DFT results

According to a mean-field microkinetic model on optB88-vdW//rev-vdW-DF2 (worse than guessing on published processes), Ir thermal ALD (CpIr(C2H4)2/purge/O2/purge/H2/purge) on Ir(111) (doses: 10 Pa for 2 s then 100 Pa for 10 s then 100 Pa for 10 s, with 5 s purges) (remark: this model missed its lab check; the model has no sink for the precursor's carbon, so any that stays limits growth; self-limited growth) has a net growth per cycle of iridium at a deposition temperature of 200 °C of 0.20 atoms/nm² and a net growth per cycle of iridium at a deposition temperature of 300 °C of 2.0 atoms/nm².
According to a mean-field microkinetic model on RPBE//rev-vdW-DF2 (worse than guessing on published processes), thermal ALD of IrSi on Si-terminated IrSi(011) (axes b < a < c) from Ir(EtCp)(cod), then Si2H6 (doses: 10 Pa for 2 s then 100 Pa for 10 s, with 5 s purges, cod: 1,5-cyclooctadiene) (remark: this model missed its lab check; growth from the precursor alone may be false; the model has no sink for the precursor's carbon, so any that stays limits growth; no growth of IrSi; that may be false, as this functional puts deposition too far uphill) has a net growth per cycle of iridium at a deposition temperature of 100 °C of 0.00 atoms/nm², a net growth per cycle of silicon at a deposition temperature of 100 °C of 0.00 atoms/nm², a net growth per cycle of iridium at a deposition temperature of 200 °C of 0.00 atoms/nm², a net growth per cycle of silicon at a deposition temperature of 200 °C of 0.00 atoms/nm², a net growth per cycle of iridium at a deposition temperature of 300 °C of 0.00 atoms/nm² and a net growth per cycle of silicon at a deposition temperature of 300 °C of 0.00 atoms/nm².